{"formula": "tetragonal Ba2PdZn3Ga4", "sg": "No. 115", "case": "neutral v_Ba, 30-atom cell", "xc": "optB88-vdW", "density of states within about 0.4 eV of the Fermi level [states/eV per atom]": 0.466}
{"formula": "tetragonal Hf5Fe2Au", "sg": "No. 140", "case": "Nb_Hf (14-fold site), 1 in 20", "xc": "HSE06", "substitution energy [eV]": 0.63}
{"formula": "Al3GaSb2As2", "sg": "Cmm2", "xc": "PBEsol", "remark": "doubtful", "electron effective mass [m_e]": 0.12}
{"formula": "monoclinic Ta2W3S5Se5", "sg": "No. 8", "case": "neutral S_Se (site 1 of 5), 30-atom cell, from the pure elements", "xc": "r2SCAN+D3(BJ)", "formation energy [eV]": -0.54}
{"formula": "orthorhombic Ti3TaNb2GeSi2", "sg": "No. 38", "xc": "r2SCAN+SOC", "remark": "doubtful: it includes the strain energy of another functional's geometry", "formation energy [eV/atom]": -0.66}
{"formula": "cubic Sr2InSn", "sg": "No. 225", "case": "neutral In_Sn, 32-atom cell, from the pure elements", "xc": "PET-OMat-S (machine-learned potential)", "formation energy [eV]": 0.31}
{"formula": "hexagonal Cd3SeTe2", "sg": "No. 186", "case": "Sb_Te (site 2 of 2), 1 in 12", "xc": "r2SCAN", "remark": "doubtful: the moment doesn't fit the electron count, so bands are partly filled on this k-mesh", "net spin moment of the cell [μB]": 0.539, "largest spin moment on one atom [μB]": 0.137}
{"formula": "trigonal ordered Mg1.5Cd0.5Cu3Ga", "sg": "No. 156", "xc": "SevenNet-l3i5 (machine-learned potential)", "transverse speed of sound in a polycrystal [km/s]": 2.011, "elastic Debye temperature [K]": 273.6}
{"formula": "Rb2CaSn", "sg": "Cmcm", "xc": "HSE06", "theoretical band gap [eV]": 0.00}
{"formula": "Ca2Pt2GaSn3", "sg": "Cm", "xc": "r2SCAN", "density of states within about 0.4 eV of the Fermi level [states/eV per atom]": 0.316}
{"formula": "U2MoWB8", "sg": "Amm2", "xc": "PBEsol", "density [g/cm³]": 11.40, "mean distance to the nearest neighbour [Å]": 1.982, "lattice constant a [Å]": 3.611, "lattice constant b [Å]": 9.308, "lattice constant c [Å]": 7.298, "mean distance from Mo to its 11 nearest neighbours [Å]": 2.394}
{"formula": "monoclinic Pd6AuSb2", "sg": "No. 12", "case": "neutral v_Sb, 36-atom cell", "xc": "r2SCAN", "density of states within about 0.4 eV of the Fermi level [states/eV per atom]": 0.427}
{"formula": "Pt2ZnGa2", "sg": "P4/mbm", "xc": "PBEsol", "lowest optical phonon at the zone centre (negative if imaginary) [cm⁻¹]": 60.05}
{"formula": "trigonal Nb2MoSe2Te4", "sg": "No. 156", "case": "S_Se (site 1 of 2), 1 in 8", "xc": "r2SCAN+rVV10", "remark": "doubtful: the cells may differ in a second way, such as a distortion that only some of them made, so their differences needn't come from the stated change", "density of states within about 0.4 eV of the Fermi level [states/eV per atom]": 0.599}
{"formula": "(100) tetragonal SrMgHfPt2 surface", "sg": "No. 119", "case": "4.3 Å film", "xc": "LDA", "theoretical band gap [eV]": 0.00}
{"formula": "(110) tetragonal Nb4RhPt3 surface", "sg": "No. 123", "case": "7.9 Å film", "xc": "PBEsol", "surface energy [J/m2]": 2.75}
{"formula": "orthorhombic RbTl3I4", "sg": "No. 65", "case": "neutral Tl_Rb, 32-atom cell", "xc": "HSE06", "theoretical widest gap near the Fermi level [eV]": 2.789, "theoretical gap between filled and empty levels [eV]": 2.789}
{"formula": "tetragonal Sc4Mn4PbSi3", "sg": "No. 107", "xc": "HSE06", "theoretical band gap [eV]": 0.00}
{"formula": "Cu3Ag3O2", "sg": "P1", "xc": "PBEsol", "bulk modulus [GPa]": 132}
{"formula": "orthorhombic Y2SSe2", "sg": "No. 71", "xc": "HSE06", "lattice constant a [Å]": 3.972, "lattice constant b [Å]": 5.656, "lattice constant c [Å]": 12.38, "density [g/cm³]": 4.392, "mean distance to the nearest neighbour [Å]": 2.791, "shortest distance between two atoms [Å]": 2.765}
{"formula": "(001) monoclinic NiTi surface", "sg": "No. 11", "case": "4.6 Å film", "xc": "HSE12s", "remark": "doubtful: it includes the strain energy of another functional's geometry", "surface energy [J/m2]": 1.97}
{"formula": "trigonal Zr3MoRh2", "sg": "No. 164", "case": "Pd_Rh (site 1 of 3), 1 in 12", "xc": "r2SCAN+SOC", "substitution energy [eV]": 0.60}
{"formula": "B20 CoSi", "case": "Ti_Co, 1 in 16", "xc": "r2SCAN", "remark": "doubtful: the moment doesn't fit the electron count, so bands are partly filled on this k-mesh", "theoretical gap between filled and empty levels [eV]": 0.000}
{"formula": "tetragonal ordered AlP0.25As0.5Sb0.25", "sg": "No. 121", "case": "Ga_Al, 1 in 16", "xc": "HSE06", "theoretical widest gap near the Fermi level [eV]": 1.808, "theoretical gap between filled and empty levels [eV]": 1.808}